Calculated properties

Formula; Symmetry; Method; Atomic volume [Å^3/atom]
cubic lead palladium telluride (PbPdTe); #198; r2SCAN+rVV10; 25
tetragonal lutetium scandium antimonide (Lu3ScSb2); #115; GGA-PBEsol; 24